Computed values

r2SCAN+rVV10 predicts that HgBe4Se5 [P21] has an E_f of -0.77 eV atom⁻¹. r2SCAN gives beta-manganese dioxide a crystal density of 5.25 g cm⁻³, an energy relative to competing phases of -98 meV per atom and a cohesive energy of 4.98 eV atom⁻¹. As measured, it has a density of 5.03 g/cm³ (β) and a cohesive energy of 4.4716 eV per atom (tetragonal, 0 K). r2SCAN predicts that the (103) surface of Na2BeO2 [I-42d] has an IP of 3.39 eV. HSE06 predicts that PbF4 [I4/mmm] has a calculated E_gap of 3.91 eV.